Mn2GeTe4 (I-42m)
functional: r2SCAN
remark: doubtful: it relaxed to a cell whose proportions differ from the given one's by over 8%
longitudinal wave speed c_L in a polycrystal: 2.821 km/s
polycrystalline transverse sound velocity: 1.480 km/s
elastic Debye temperature θ_D: 153.4 K

Ba10LaEu intermetallic (I4/mmm)
functional: HSE06
calculated band gap: 0.0 eV